First-principles data

| compound | space group | case | theory | result |
|---|---|---|---|---|
| ScSe3Y | Fddd | - | r²SCAN+rVV10 | ΔH_f -2.08 eV/atom |
| N4Si2W | P63/mmc | - | r²SCAN+rVV10 | ΔH_f -1.17 eV/atom |
| Co3CuNiPt | C2 | transition: Curie | PBE linear response | Weiss temperature from linear-response exchange parameters 1363 K; magnon bandwidth from linear-response theory 544 meV |
| Cl5O24W9 | P2 | - | r2SCAN | calculated density 4.41 g cm⁻³; formation energy with respect to competing phases 49 meV/atom; cohesive energy (E_coh) 5.94 eV/atom |
| Cl4HN | P-1 | - | r²SCAN+rVV10 | net magnetic moment μ 0.00 μB/atom |
| Na3PSe4 | P-421c | gap: G0W0, wavelength: 365, thickness: 500 | an independent-particle absorption spectrum (r²SCAN, shifted to G0W0's gap) | theoretical offset of the absorption edge above E_g 1.07 eV; real refractive index (365 nm) 2.36; Δn at 365 nm 0.014 |
| Cl10H6N2Sb2 | P1 | - | r²SCAN+D4 | V/N 20.9 Å³ per atom |
| Cs2BiCl6 | P-3m1 | - | r2SCAN | calculated density 3.88 g cm⁻³; formation energy with respect to competing phases 31 meV/atom; cohesive energy (E_coh) 2.86 eV/atom; density of states at the Fermi level 0.49 per eV per atom |
| ordered Hf0.5Ti1.5Al | P-6m2 | - | linear response in PBEsol | EPC constant λ 0.48 |
| ClLuS | Pmmn | - | HSE06 | theoretical minimum direct band gap 3.93 eV |
| Na2Cu2ZrS4 | C2/m | - | r²SCAN+rVV10 | calculated density 3.98 g cm⁻³; cohesive energy (E_coh) 4.43 eV/atom |
| Lu2Co9Pt7 | I4/mmm | - | PBEsol | calculated density 15.45 g cm⁻³; density of states at the Fermi level 0.97 per eV per atom |
| K3Li2Be6F17 | R3 | - | HSE06 | theoretical bandgap energy 9.57 eV |
| B3Ir2 | Cm | spin-paired calculation | r2SCAN | calculated density 13.49 g cm⁻³; cohesive energy (E_coh) 6.69 eV/atom; density of states at the Fermi level 0.213 per eV per atom |
| Al2Ca3Ni9Zn4 | Cmmm | - | r2SCAN | ΔH_f -0.33 eV/atom |
| In3Mg2Ni4 | R-3m | - | r2SCAN | V/N 15.8 Å³ per atom |
| As2Mn4Te | R-3m | - | r²SCAN+rVV10 | V/N 19.9 Å³ per atom |
| Fe3LaSi | P4/nmm | - | PBE | V/N 17.0 Å³ per atom |
| EuNi2 | Fd-3m | - | r2SCAN | calculated density 9.52 g cm⁻³; formation energy with respect to competing phases -3 meV/atom; cohesive energy (E_coh) 3.98 eV/atom; density of states at the Fermi level 1.25 per eV per atom |
| MnRh2Se4 | Fd-3m | pair: Mn Rh | PET-OMATPES, in a cluster expansion on structures that the potential relaxed and DFT didn't | disordering temperature from a cluster expansion fitted to a machine-learning potential 3584 K; antisite fraction at 1000 K from an MLIP-based cluster expansion 0.3 %; E_ord (MLIP-CE) 83 meV/atom |
| SrB3PO8 | P212121 | - | r2SCAN | ΔH_f -2.74 eV/atom |
| I2Na4S | P-3m1 | - | HSEsol | net magnetic moment μ 0.00 μB/atom |
| BrSbSr2 | R-3m | - | HSE06 | theoretical bandgap energy 1.61 eV |
| Bi3Fe3O12Sr2 | P1 | - | r2SCAN | calculated density 7.53 g cm⁻³; formation energy with respect to competing phases 59 meV/atom; cohesive energy (E_coh) 4.70 eV/atom |
| PrRu3Si2 | P6/mmm | - | PBE | ΔH_f -0.61 eV/atom |
| AuI6InRb2 | Cm | - | r²SCAN+rVV10 | ΔH_f -0.92 eV/atom |
| MgSeO3·H2O | Pmn21 | - | r²SCAN+rVV10 | calculated density 2.95 g cm⁻³; formation energy with respect to competing phases 16 meV/atom; cohesive energy (E_coh) 4.12 eV/atom |
| CrLa3N5 | I4/mcm | - | DD-r²SCANH with spin-orbit coupling | minimum direct energy gap less the fundamental gap with the dielectric-dependent hybrid DD-r²SCANH 0.03 eV |
| Fe2O6ReZn | R3 | - | r2SCAN | ΔH_f -1.58 eV/atom |
| Cs2SnS3 | C2/m | - | r²SCANh | V/N 37.1 Å³ per atom |
| AuBi2I | R-3m | - | r2SCAN | ΔH_f -0.17 eV/atom |
| AlB2Na3O6 | P-3m1 | - | r2SCAN | high-frequency dielectric constant ε_∞ (r2SCAN) 2.48 |